First-principles data

formula	symmetry	system	method	remark	result
GaAs (F-43m) with Be on 1.56% of the Ga sites (3.4×10²⁰ cm⁻³)	-	periodic array of neutral dopants, at the undoped r2SCAN lattice	r2SCAN	-	mean linear lattice strain if the cell were freed -0.150 %; linear lattice strain per dopant density -4.38 Å³
borophosphosilicate glass with three B and two P to 14 Si (modelled as Si28B6P4O75)	-	reaction Si-O + H2 → Si-H + H-O of one molecule with one Si-O bond, at one 1.62 Å bond picked as typical, with the attacked Si bonded to 4 O, and the leaving O to 2 Si at an angle of 143° to the bond	r2SCAN+rVV10	the glass is a bond-switching model	zero-point correction to the energy of the molecule beside the bond before it reacts (relative to the free gas and the empty glass) 0.10 eV; zero-point correction to the reaction energy (from the free gas and the empty glass) 0.25 eV
wurtzite AlN co-doped with Ca (8.33% of cation sites) and Ti (8.33% of cation sites)	-	(0001) film at 0% biaxial strain, one quasi-random Al40Ca4Ti4N48 cell, single domain	r2SCAN	the same calculation in r2SCAN+rVV10 missed its lab check	piezoelectric constant d33,f of a clamped film (along its normal) 5.45 pm/V
α-cristobalite SiO2(101) with 4.9 single silanols per nm²	-	C atom (in C4H15HfN2O3Si; bonded to 3 H and N; C-N 1.45 Å) of the adsorbed product of the step Hf-O-H* + SiH(NMe2)3 → Hf-O-SiH(NMe2)2* + HNMe2 (earlier: HfCl4 binds at O-H and loses Cl as HCl, then H2O replaces the grafted group's Cl with OH, releasing HCl (three times)), coverage 0.61 per nm²	r2SCAN ΔSCF on r2SCAN+rVV10 geometries	its lab check passed, but had no case like this; the product may have lower forms	core-level C 1s binding energy (from the vacuum level of the adsorbate-free surface, calibrated to one measured line) 291.01 eV
alpha-Al₂O₃	-	F incorporated on the O sublattice, charge -1, F relaxed off the site, like an interstitial beside a vacancy, no free-carrier scattering, 1e20 defects/cm³, 300 K, relaxation-time approximation	r2SCAN + T-matrix and Boltzmann transport	this method missed its lab check on dopants that give free carriers; the defect's scattering is probably a little low	phonon frequency (below which 50% of the heat is carried) 5.0 THz; phonon mean free path (below which 50% of the heat is carried) 33 nm
Ti–Cs pair (neutral atoms, isolated)	-	lowest electronic state found, relative to the separate atoms	scalar-relativistic LDA	not checked against measurements	interaction energy (2.2 Å apart) 0.448 eV; interaction energy (2.4 Å apart) -0.374 eV; interaction energy (2.6 Å apart) -0.745 eV; interaction energy (2.8 Å apart) -0.977 eV
Ge dangling bond back-bonded to three Ge atoms near the GeO₂/Ge(001) interface	-	1.5 Å into the Ge from interface 2, total charge +1, reaction: Ge-H → bare Ge + H in a nearby bond	HSE06	one path at one site in one model; more than one step, with one saddle converged; the products have a lower arrangement; a carrier stays in the bands, so the reacting atoms have another charge; not checked against measurements	reverse barrier 0.48 eV
electron-induced heterolysis TaCl₂(NH₂) → TaCl₂⁺ + NH₂⁻ in the gas phase	-	-	PBE0-D3(BJ)//ωB97X-D3(BJ)	not checked against measurements; a ground state's spin is unsure	thermochemical threshold energy at 0 K 11.55 eV
cubic W	Im3̄m, #229	F interstitial at a ⟨100⟩ edge dislocation, Burgers vector ⟨100⟩, line along ⟨011⟩, glide plane (011), one defect per 8.9 Å of line	PBEsol	the same calculation in r2SCAN missed its lab check	binding energy to the dislocation (positive if they attract) 4.87 eV
Cl–Re pair (neutral atoms, isolated)	-	lowest electronic state found, the interaction energy over the bare nuclei's repulsion	scalar-relativistic r2SCAN	not checked against measurements	screening function (0.7 Å apart) 0.0216; screening function (0.8 Å apart) 0.0150; screening function (0.9 Å apart) 0.0103
amorphous In-Ga-Zn oxide (In:Ga:Zn = 2:1:1)	-	O atom (bonded to 2 In and 1 Ga; 2.30 Å from the defect) at an O vacancy (charge +2; the missing O was bonded to 2 In and 1 Ga; nearest metals In at 2.3 Å, Ga at 2.4 Å, In at 2.4 Å, In at 2.7 Å and Ga at 3.5 Å)	r2SCAN	not checked against measurements; a learned potential made the glass; includes a lasting rearrangement of the glass; without the cell's charged background, about 0.2 eV higher per unit of positive charge; with the core hole its sign may differ	initial-state O 1s binding-energy shift (relative to its element's mean in the defect-free film) -0.11 eV; initial-state O 1s binding-energy shift (relative to the same atom without the defect) 0.15 eV
Ar–Mo pair (neutral atoms, isolated)	-	lowest electronic state found, the interaction energy over the bare nuclei's repulsion	scalar-relativistic r2SCAN	not checked against measurements	screening function (0.25 Å apart) 0.187; screening function (0.3 Å apart) 0.148; screening function (0.35 Å apart) 0.121; screening function (0.4 Å apart) 0.0963; screening function (0.45 Å apart) 0.0773; screening function (0.5 Å apart) 0.0632
gaseous NiCl2(C2H4)	-	name: dichloro(ethylene)nickel	CCSD(T)//ωB97X-D3(BJ)	not checked against measurements; spin-contaminated	adiabatic ionization energy (the cation is rearranged) 9.27 eV
amorphous 1:1:4 indium-gallium-zinc oxide	-	O atom (bonded to 1 In and 3 Zn; 3.92 Å from the defect) at an O vacancy holding two H (charge +2; as one H on metal and a hydroxyl; the missing O was bonded to 1 Ga and 2 Zn; nearest metals Ga at 1.8 Å, Zn at 1.9 Å, Zn at 2.9 Å, Ga at 3.3 Å and Zn at 3.4 Å)	r2SCAN	such values missed their lab check; a learned potential made the glass	quadrupole coupling C_Q of ¹⁷O -2.96 MHz; field-gradient asymmetry η 0.33
gas-phase reaction HfCp2Me2 + HF → HfCpMe2F + CpH	-	-	ωB97M(2)//PBE0-D3(BJ)	not checked against measurements	reaction enthalpy at 298 K -9.5 kJ/mol
TiN(111) with a mixed O/OH termination (O:OH = 2:1) filling all sites of the next N layer	-	F atom (bonded to Ti of the surface) of adsorbed atomic F, coverage 1.08 per nm²	r2SCAN+rVV10	an idealized termination; a bond of the surface opens	bond length F-Ti (to the surface) 1.78 Å; height above the adsorbate-free surface's top heavy atom 2.4 Å
AlN(10-10), with one OH on each top Al and one H on each top N, after adsorbing 2.2 HF per nm²	-	0.93 nm² cell	r2SCAN+rVV10	a rebuilt layer, which a real surface needn't reach; the starting surface has a lower form	mean Bader charge before the modification (surface Al bonded to 1 F of the added atoms) 2.52 e; mean Bader charge after the modification (surface Al bonded to 1 F of the added atoms) 2.54 e; mean length of the intact back bonds to N before the modification (surface Al bonded to 1 F of the added atoms) 1.893 Å; mean length of the intact back bonds to N after the modification (surface Al bonded to 1 F of the added atoms) 1.957 Å
gaseous FeI⁻	-	anion of: iron monoiodide	ωB97M-V//ωB97X-D3(BJ)	-	ground-state spin multiplicity 5
bare Cu(111) slab	-	RuO4 adsorbed on a full inhibitor layer of (dimethylamino)dimethyl(octyl)silane (bound by SiMe2(nOct)(NMe2) → SiC12H28N* + ½ H2; 1.3 per nm²), 1.48 nm² cell, gas at 10 Pa	transition-state theory on optB88-vdW//r2SCAN+rVV10	not checked against measurements; with estimated vibrations	log10 of the equilibrium fractional coverage by the intact molecule, ignoring reactions (250 °C) 0.0
a-SiO₂ with OH:Si = 1:6 (Si₃₆O₇₅H₆ cell)	-	one Ar atom, at one cell's bottleneck, in a ring of 10 Si and 10 O atoms, centred 0.64 Å from the nearest atom of the undisturbed glass, closest contact Ar to H 2.32 Å, at the transition state	r2SCAN+rVV10	the glass is a bond-switching model	harmonic wavenumber of the guest with the glass held still (highest mode) 240 cm-1; harmonic wavenumber of the guest with the glass held still (2nd highest mode) 130 cm-1
α-quartz GeO2	P3121	vacancy of O, in its lowest form at each charge	HSE06	not checked against measurements	change in formation energy at a hydrostatic volume change of -1.5% (charge 0) -36 meV; change in formation energy at a hydrostatic volume change of +1.5% (charge 0) 35 meV; change in formation energy at -2% biaxial strain in the (001) plane (charge 0) -52 meV; change in formation energy at +2% biaxial strain in the (001) plane (charge 0) 49 meV; change in formation energy at -1% strain under uniaxial stress along [100] in the most favourable orientation (charge 0) -20 meV; change in formation energy at +1% strain under uniaxial stress along [100] in the most favourable orientation (charge 0) 2 meV
stepped Ir(211) with one Ir atom at a depth of 4.6 Å replaced by Ge	-	-	r2SCAN+rVV10 on rescaled rev-vdW-DF2 geometries	the same calculation in rev-vdW-DF2 missed its lab check on pure metals	substitution energy (Ge taken from solid Ge, Ir returned to solid Ir) 0.52 eV
Si2N2O	Cmc21	Al on Si's site next to interstitial H, charge 0, C1 symmetry, local vibrational mode: the 2nd highest of 2, mostly of atoms other than the defect's H, in a phonon gap	r2SCAN	its lab check passed, but had no case like this; may lie within the host's longitudinal optical band	isotope shift of the harmonic wavenumber (¹⁵N in place of ¹⁴N at an N 1.03 Å from the defect's H) -15.9 cm-1
gaseous SbH2I	-	name: dihydridoiodoantimony	CCSD(T)//ωB97X-D3(BJ)	not checked against measurements; probably a little low, as the bonds to iodine come out too short	vertical electron affinity 0.30 eV; anion vertical detachment energy 1.89 eV